Simulation summary

Formula  Space group  Case  Method  Remark  Work function Φ [eV]
La₃Sn₇ intermetallic  Cmmm, no. 65  (100) facet, 9.1 Å film  r2SCAN  -  3.65
VW3Ge2Si6  C2/m  (100) surface, 3.9 Å film  PBE  -  4.68
cobalt nickel silicide (CoNi₂Si₆)  P3̄m1, no. 164  (112̄0) facet, 5.7 Å film  LDA  -  5.09
inverse Heusler Mn2RuSi  F-43m  (110) surface, 8.1 Å film  PBEsol  doubtful  4.76
NiSn intermetallic  Pnma, no. 62  (100) facet, 8.8 Å film  r2SCAN+rVV10  -  4.65
tungsten molybdenum chromium nitride (WMo₂CrN₄)  P3̄m1, no. 164  (112̄0) facet, 5.6 Å film  PBE  doubtful  4.22
KPtS₆I  P312, no. 149  (112̄0) facet, 9.2 Å film  LDA  -  5.38
FeB-type TiSi  Pnma, no. 62  (100) facet, 16.1 Å film  PBE  -  2.88